Relaxed structures from a DFT study of perovskite SrHfO3 with 2 Bi for Sr and 1 Sr vacancy in 8 formula units; lowest arrangement found, stress-free

They can include metastable forms, forms that only their symmetry keeps from distorting, and reference structures, such as a clean host or a free molecule. Many lattices were held, and may come from another functional. Learned potentials proposed many of the starting structures, and made any amorphous part.

A crystal, started in the perovskite structure (Bi2Hf8Sr5O24), loosely relaxed in PBEsol with the lattice free:
{"group": "Pm", "cell": {"a": 8.116, "b": 8.226, "c": 8.155, "beta": 90.13}, "sites": [["Bi", "1a", 0.4784, 0, 0.0619], ["Bi", "1b", 0.0148, 0.5, 0.5688], ["Hf", "2c", 0.2403, 0.2601, 0.2482], ["Hf", "2c", 0.2554, 0.2432, 0.7545], ["Hf", "2c", 0.7503, 0.2478, 0.7579], ["Hf", "2c", 0.7519, 0.2561, 0.2544], ["O", "1a", 0.2585, 0, 0.7005], ["O", "1a", 0.2915, 0, 0.2612], ["O", "1a", 0.7144, 0, 0.22], ["O", "1a", 0.7758, 0, 0.7687], ["O", "1b", 0.2221, 0.5, 0.7436], ["O", "1b", 0.265, 0.5, 0.2118], ["O", "1b", 0.7171, 0.5, 0.2797], ["O", "1b", 0.7766, 0.5, 0.7026], ["O", "2c", 0.0032, 0.2539, 0.695], ["O", "2c", 0.2252, 0.1983, 0.9954], ["O", "2c", 0.2887, 0.2719, 0.4927], ["O", "2c", 0.4966, 0.244, 0.1996], ["O", "2c", 0.5017, 0.2904, 0.7748], ["O", "2c", 0.7106, 0.2165, 0.5], ["O", "2c", 0.7757, 0.2667, 0.0011], ["O", "2c", 0.9973, 0.2051, 0.2772], ["Sr", "1a", 0.4928, 0, 0.4917], ["Sr", "1a", 0.9813, 0, 0.0242], ["Sr", "1a", 0.9841, 0, 0.5116], ["Sr", "1b", 0.5042, 0.5, 0.5191], ["Sr", "1b", 0.5192, 0.5, 0.0164]]}

A crystal, started in the perovskite structure (Bi2Hf8Sr5O24), loosely relaxed in PBEsol with the lattice free:
{"group": "Pmm2", "cell": {"a": 8.163, "b": 8.213, "c": 8.107}, "sites": [["Bi", "1b", 0, 0.5, 0.542], ["Bi", "1c", 0.5, 0, 0.0572], ["Hf", "4i", 0.2451, 0.2548, 0.2509], ["Hf", "4i", 0.2543, 0.2441, 0.7558], ["O", "2e", 0.2756, 0, 0.2223], ["O", "2e", 0.2808, 0, 0.7658], ["O", "2f", 0.212, 0.5, 0.7086], ["O", "2f", 0.2835, 0.5, 0.2807], ["O", "2g", 0, 0.2477, 0.6981], ["O", "2g", 0, 0.2498, 0.2918], ["O", "2h", 0.5, 0.2351, 0.2008], ["O", "2h", 0.5, 0.3003, 0.7695], ["O", "4i", 0.2263, 0.2972, 0.9988], ["O", "4i", 0.2878, 0.2239, 0.4989], ["Sr", "1a", 0, 0, 0.5025], ["Sr", "1b", 0, 0.5, 0.9816], ["Sr", "1c", 0.5, 0, 0.502], ["Sr", "1d", 0.5, 0.5, 0.0166], ["Sr", "1d", 0.5, 0.5, 0.5169]]}

A crystal, started in the perovskite structure (2 Bi, 8 Hf, 24 O and 5 Sr atoms), loosely relaxed in PBEsol with the lattice free:
39
Lattice="8.1437 -0.0006 -0.056 -0.0007 8.1656 0.0063 -0.056 0.0064 8.0813" pbc="T T T"
O 2.421 1.793 0.021
O 5.599 2.203 -0.011
O 5.64 5.906 0.003
O 2.283 6.444 0.03
Sr 3.953 4.061 0.148
O 8.111 6.512 1.678
O 8.118 1.613 1.82
Hf 6.16 2.037 1.924
O 2.045 4.055 1.868
O 5.69 8.13 1.89
Hf 1.954 2.029 2
Hf 6.093 6.056 1.99
Hf 2.007 6.08 2.061
O 6.223 4.028 2.347
O 4.056 2.083 2.447
O 4.042 5.9 2.367
O 2.294 8.143 2.484
Bi 4.258 0.197 3.748
O 6.27 1.64 4.031
Sr 3.929 3.998 4.032
Sr 0.044 8.142 3.961
O 1.713 2.315 4.057
O 1.556 5.831 4.078
O 6.436 6.34 4.053
Sr 7.986 4.005 4.158
O 4.023 1.644 5.668
O 5.823 4.054 5.71
O 4.026 6.474 5.76
Hf 2.049 6.061 6.038
O 1.612 8.149 5.981
Hf 6.09 2.043 6.098
Hf 1.967 2.058 6.086
O 8.089 2.279 6.149
Hf 6.031 6.055 6.066
O 2.453 4.076 6.212
O -0.042 6.028 6.505
O 6.356 8.137 6.489
Bi 0.133 7.829 7.823
Sr 4.115 8.149 7.929

A crystal, started in the perovskite structure (Bi2Hf8Sr5O24), loosely relaxed in PBEsol with the lattice free:
{"group": "Pm", "cell": {"a": 8.13, "b": 8.165, "c": 8.158, "beta": 90.04}, "sites": [["Bi", "1a", 0.9834, 0, 0.0581], ["Bi", "1b", 0.4892, 0.5, 0.9474], ["Hf", "2c", 0.2502, 0.2426, 0.7491], ["Hf", "2c", 0.2593, 0.2524, 0.2516], ["Hf", "2c", 0.7559, 0.2573, 0.2536], ["Hf", "2c", 0.7632, 0.2449, 0.7447], ["O", "1a", 0.2196, 0, 0.2238], ["O", "1a", 0.2817, 0, 0.7787], ["O", "1a", 0.7236, 0, 0.7159], ["O", "1a", 0.8099, 0, 0.2633], ["O", "1b", 0.2932, 0.5, 0.7373], ["O", "1b", 0.2938, 0.5, 0.2839], ["O", "1b", 0.724, 0.5, 0.1969], ["O", "1b", 0.7357, 0.5, 0.8043], ["O", "2c", 0.008, 0.2917, 0.7307], ["O", "2c", 0.0085, 0.2953, 0.2602], ["O", "2c", 0.2415, 0.2864, 0.0015], ["O", "2c", 0.3005, 0.2379, 0.504], ["O", "2c", 0.5112, 0.2621, 0.7967], ["O", "2c", 0.5119, 0.1987, 0.2327], ["O", "2c", 0.7314, 0.295, 0.4997], ["O", "2c", 0.7969, 0.2024, 0.9992], ["Sr", "1a", 0.5015, 0, 0.489], ["Sr", "1a", 0.5137, 0, 0.9924], ["Sr", "1b", 0.0016, 0.5, 0.0001], ["Sr", "1b", 0.0143, 0.5, 0.496], ["Sr", "1b", 0.4962, 0.5, 0.5063]]}

A crystal, started in the perovskite structure (2 Bi, 8 Hf, 24 O and 5 Sr atoms), loosely relaxed in PBEsol with the lattice free:
39
Lattice="8.1446 0.0042 -0.0525 0.0042 8.1609 0.0036 -0.0525 0.0037 8.0809" pbc="T T T"
Sr 8.057 8.127 0.043
Sr 3.935 8.115 0.083
O 5.937 0.021 1.587
O 4.079 2.313 1.756
O 4.108 5.971 1.803
Hf 2.094 2.044 1.947
Hf 6.075 2.032 1.922
O 1.566 4.107 1.872
Hf 6.122 6.126 1.939
Hf 2.055 6.129 2.004
O 2.349 0.04 2.165
O 6.43 4.097 2.347
O 0.03 6.525 2.373
O 0.011 1.921 2.481
Bi 0.169 3.778 3.829
Sr 4.194 4.089 3.767
O 5.752 1.771 3.969
O 2.291 2.458 4.001
O 2.421 5.856 4.016
O 5.881 6.498 3.993
Sr 3.981 8.13 4.108
Bi 7.909 7.958 4.285
O 1.694 0.014 5.618
O 8.092 2.28 5.558
O -0.027 6.037 5.628
O 5.848 4.086 5.684
Hf 2.042 2.062 6.042
Hf 6.007 2.072 6.017
Hf 2.055 6.066 6.038
O 6.476 0.009 6.135
Hf 6.011 6.058 6.056
O 4.018 1.606 6.231
O 4.053 6.555 6.234
O 1.99 4.081 6.297
Sr 0.052 4.044 7.936
O 1.621 1.768 8.039
O 6.531 2.211 8.005
O 6.551 5.942 8.018
O 1.727 6.443 8.049

A crystal, started in the perovskite structure (Bi2Hf8Sr5O24), relaxed in PBEsol with the lattice free:
{"group": "Pm", "cell": {"a": 8.12, "b": 8.117, "c": 8.16, "beta": 90.28}, "sites": [["Bi", "1a", 0.5514, 0, 0.48], ["Bi", "1b", 0.441, 0.5, 0.9992], ["Hf", "2c", 0.2486, 0.2496, 0.7473], ["Hf", "2c", 0.2517, 0.2488, 0.2542], ["Hf", "2c", 0.7534, 0.2555, 0.7566], ["Hf", "2c", 0.7561, 0.2555, 0.2441], ["O", "1a", 0.2132, 0, 0.2066], ["O", "1a", 0.2757, 0, 0.8048], ["O", "1a", 0.688, 0, 0.7292], ["O", "1a", 0.7679, 0, 0.2947], ["O", "1b", 0.2287, 0.5, 0.6967], ["O", "1b", 0.2873, 0.5, 0.2927], ["O", "1b", 0.7234, 0.5, 0.2669], ["O", "1b", 0.7865, 0.5, 0.7257], ["O", "2c", 0, 0.2053, 0.7236], ["O", "2c", 0.002, 0.2632, 0.303], ["O", "2c", 0.2429, 0.3021, 0.0023], ["O", "2c", 0.2881, 0.2063, 0.5039], ["O", "2c", 0.5003, 0.3058, 0.7923], ["O", "2c", 0.5026, 0.2133, 0.2249], ["O", "2c", 0.7027, 0.2472, 0.5045], ["O", "2c", 0.7758, 0.2041, 0.0018], ["Sr", "1a", 0.0083, 0, 0.9815], ["Sr", "1a", 0.0166, 0, 0.4858], ["Sr", "1a", 0.5117, 0, 0.9998], ["Sr", "1b", 0.5056, 0.5, 0.5153], ["Sr", "1b", 0.9971, 0.5, 0.4986]]}

A crystal, started in the perovskite structure (Bi2Hf8Sr5O24), relaxed in r2SCAN+rVV10 with the lattice free:
{"group": "Pm", "cell": {"a": 8.128, "b": 8.126, "c": 8.164, "beta": 90.15}, "sites": [["Bi", "1a", 0.5543, 0, 0.486], ["Bi", "1b", 0.4401, 0.5, 0.9962], ["Hf", "2c", 0.2476, 0.2495, 0.7472], ["Hf", "2c", 0.252, 0.2494, 0.254], ["Hf", "2c", 0.7541, 0.2564, 0.7576], ["Hf", "2c", 0.7558, 0.2561, 0.2439], ["O", "1a", 0.2217, 0, 0.2046], ["O", "1a", 0.2762, 0, 0.8039], ["O", "1a", 0.6889, 0, 0.7306], ["O", "1a", 0.7613, 0, 0.2925], ["O", "1b", 0.2293, 0.5, 0.6989], ["O", "1b", 0.2802, 0.5, 0.2952], ["O", "1b", 0.7324, 0.5, 0.274], ["O", "1b", 0.7868, 0.5, 0.7251], ["O", "2c", 0.0018, 0.2576, 0.2997], ["O", "2c", 0.242, 0.3033, 0.0017], ["O", "2c", 0.2855, 0.2086, 0.5037], ["O", "2c", 0.5001, 0.305, 0.7911], ["O", "2c", 0.5027, 0.2231, 0.2229], ["O", "2c", 0.7037, 0.2438, 0.5052], ["O", "2c", 0.7757, 0.2058, 0.0018], ["O", "2c", 0.9996, 0.2052, 0.7239], ["Sr", "1a", 0.009, 0, 0.9851], ["Sr", "1a", 0.0154, 0, 0.4864], ["Sr", "1a", 0.5103, 0, 0.0028], ["Sr", "1b", 0.5046, 0.5, 0.5133], ["Sr", "1b", 0.9994, 0.5, 0.4948]]}

A crystal, started in the perovskite structure (Bi2Hf8Sr5O24), relaxed in LDA with the lattice free:
{"group": "Pm", "cell": {"a": 8.051, "b": 8.047, "c": 8.091, "beta": 90.31}, "sites": [["Bi", "1a", 0.5471, 0, 0.4773], ["Bi", "1b", 0.4453, 0.5, 0.0012], ["Hf", "2c", 0.2488, 0.25, 0.7475], ["Hf", "2c", 0.2513, 0.2492, 0.254], ["Hf", "2c", 0.753, 0.2545, 0.7558], ["Hf", "2c", 0.7565, 0.255, 0.2443], ["O", "1a", 0.2101, 0, 0.2068], ["O", "1a", 0.2759, 0, 0.8057], ["O", "1a", 0.6855, 0, 0.7282], ["O", "1a", 0.7708, 0, 0.2959], ["O", "1b", 0.2279, 0.5, 0.6933], ["O", "1b", 0.2899, 0.5, 0.2934], ["O", "1b", 0.7185, 0.5, 0.2641], ["O", "1b", 0.7865, 0.5, 0.7267], ["O", "2c", 0.0001, 0.2044, 0.7226], ["O", "2c", 0.0022, 0.2651, 0.3056], ["O", "2c", 0.2439, 0.3031, 0.0024], ["O", "2c", 0.2908, 0.2038, 0.504], ["O", "2c", 0.5003, 0.3075, 0.7933], ["O", "2c", 0.5026, 0.2091, 0.2252], ["O", "2c", 0.7018, 0.2491, 0.504], ["O", "2c", 0.7756, 0.2018, 0.0016], ["Sr", "1a", 0.0085, 0, 0.9803], ["Sr", "1a", 0.0178, 0, 0.4852], ["Sr", "1a", 0.5126, 0, 0.9986], ["Sr", "1b", 0.506, 0.5, 0.5162], ["Sr", "1b", 0.9944, 0.5, 0.5006]]}
